Calculated properties

Within LAK on r2SCAN geometries, an In atom (bonded to 5 O; 3.75 Å from the defect) at an O vacancy (charge 0; the missing O was bonded to 3 In and 1 Ga; nearest metals In at 1.6 Å, In at 2.2 Å, In at 2.5 Å, Ga at 2.6 Å and Zn at 3.4 Å) in low-density a-InGaZnO4 (ρ = 4.75 g/cm³) (remark: such values missed their lab check, which had only other elements; a learned potential made the glass) is found to have a quadrupole coupling C_Q of ¹¹⁵In of 262 MHz.